Computed values

We ran ωB97M-V//r2SCAN+rVV10 on the reaction Hf(OiPr)3* + iPrOH(g) → Hf(OiPr)4* + H* (on O) at a top Hf atom (originally bonded to 6 O) on bare monoclinic HfO2(-111) (1.31 nm² cell) (remark: not checked against measurements; a state may be metastable; crowded by its periodic images; the last uptake includes an O atom's return to its site) and found that its ligand uptake energy (negative = exothermic) is -0.86 eV. When an N atom (bonded to 2 C and Ta, and to Zn of the surface) of intact adsorbed Ta(NMe2)5 on bare a-InGaZnO₄ surface (adsorption density 0.86 nm⁻²) is calculated with r2SCAN ΔSCF on r2SCAN+rVV10 geometries (remark: not checked against measurements; one small patch, and a learned potential made the glass; partly dissociated, with a bond stretched by over 18%; at best metastable, as a reacted form is lower; a bond of the surface opens), the core-level N 1s binding-energy shift (relative to N bonded to 2 C and Ta in gaseous Ta(NMe2)5, 1.44, 1.45 and 2.03 Å from its heavy neighbours) is 0.95 eV, the initial-state part of the N 1s shift (relative to N bonded to 2 C and Ta in gaseous Ta(NMe2)5, 1.44, 1.45 and 2.03 Å from its heavy neighbours) is 1.94 eV and the final-state (screening) part of the N 1s shift (relative to N bonded to 2 C and Ta in gaseous Ta(NMe2)5, 1.44, 1.45 and 2.03 Å from its heavy neighbours) is -0.99 eV. We ran harmonic transition-state theory on RPBE//rev-vdW-DF2 on the reaction Ru(C2H5)Cp(CO)2* → Ru(C2H4)Cp(CO)2* + H* on Ru(0001) precovered with 7.5 NH per nm² (surface cell area 1.59 nm²) (remark: may be too fast, as any rise to the separated fragments isn't counted) and found that its base-10 logarithm of the reaction probability per incident gas molecule at 300 °C, if not blocked by the layer is -27.9. We ran LAK on r2SCAN geometries on an O atom (bonded to 1 In and 2 Ga; 3.65 Å from the defect) at an O vacancy holding one H (charge -1; as H on metal; the missing O was bonded to 1 In and 2 Ga; nearest metals Ga at 1.9 Å, In at 2.5 Å, Ga at 2.7 Å, In at 3.0 Å and In at 3.6 Å) in amorphous In-Ga-Zn oxide (In:Ga:Zn = 1:2:1) (remark: such values missed their lab check; a learned potential made the glass; metals trap two of the electrons, and in HSE06 such forms are almost never as stable as charge +1; includes a lasting rearrangement of the glass) and found that its C_Q (e²qQ/h) of ¹⁷O is 5.84 MHz. We ran r2SCAN+rVV10//rev-vdW-DF2 on C₂H₅* on Co/Si-terminated CoSi₂(110) (remark: the same calculation in rev-vdW-DF2 missed its lab check) and found that its formation energy w.r.t. CH₄(g) + H₂(g) is 0.85 eV. When a surface W atom (bonded to 10 W, and to C of the adsorbate; 0.1 Å above the adsorbate-free surface's top heavy atom; one of 2 alike) beside the adsorbed product of the step CoCp(CO)2 → Co(C5H5)(CO)* + CO* on bare W(110) surface (adsorption density 0.88 nm⁻²) is calculated with RPBE ΔSCF on r2SCAN+rVV10 geometries (remark: its lab check passed, but had no case like this; the product may have lower forms), the W 4f7/2 binding energy (referenced to the Fermi level, calibrated to one measured line) is 31.20 eV and the ΔBE(W 4f7/2) vs. the substrate peak is -0.19 eV. When R3m InGaZnO₄ with 25% of the Zn atoms replaced by Y (3.1×10²¹ cm⁻³) (crystalline, Ga and Zn in distinct layers, ordered neutral dopants, lattice constants fixed at pristine r2SCAN values, SOC neglected) is calculated with TASK on r2SCAN geometries (remark: not checked against measurements; the valence band edge is ill-defined), the doping-induced shift of the lowest sublevel of the split valence band edge is -0.996 eV, the Bloch spectral weight of the lowest level of the split VBM is 21 %, the ΔE on doping of the 2nd-lowest split VBM level is -0.540 eV and the spectral weight w of the second-lowest-lying state split from the VB edge is 50 %. We ran PBE0-D3(BJ)//ωB97X-D3(BJ) on the gas-phase ion-pair dissociation e⁻ + BF(NH₃) → B(NH₃)⁺ + F⁻ + e⁻ (remark: not checked against measurements) and found that its thermodynamic threshold energy at 0 K is 9.88 eV. When ZrO₂:(Y,F) in the polar Pca2₁ phase, 12.5% cation-site Y and 6.25% anion-site F (relaxed lattice parameters and positions (zero stress), one Zr₂₈Y₄O₆₀F₄ SQS, no configurational averaging) is calculated with DFT-HSE06, the mean strain-clamped static permittivity, electronic plus ionic is 23.7, the long-axis (a) static dielectric constant, strain-clamped is 20.5, the low-frequency dielectric constant along [010], clamped cell is 24.7 and the static dielectric constant along the polar c axis at fixed strain is 25.9. We ran RPBE//r2SCAN+rVV10 on the reaction HF(g) → HF(surface, split or whole) on reorganized amorphous SiO₂ surface with OH termination after HF adsorption to a coverage of 0.7 nm⁻² (1.45 nm² surface cell) (remark: not checked against measurements; a rebuilt layer, which a real surface needn't reach; one patch of a glass that a learned potential made) and found that its mean reaction energy between zero coverage and this coverage is -0.87 eV. When reacted AsH3 (split into AsH (on Mo) and 2 × H (on Mo)) on Mo(110), with half a layer of O in threefold hollows (2×1) (coverage 0.89 per nm²) is calculated with r2SCAN on r2SCAN+rVV10 geometries (remark: other products may be lower), the work function of the adsorbate-covered surface is 5.22 eV. When Cu diffusion via vacancies in RuTi (Pm3̄m) (Ti-site substitutional–vacancy pair, vacancy also on the Ti site) is calculated with DFT-r2SCAN (remark: not checked against measurements; may not be converged with the cell's size), the solute–vacancy binding energy (positive = attractive) is -0.32 eV.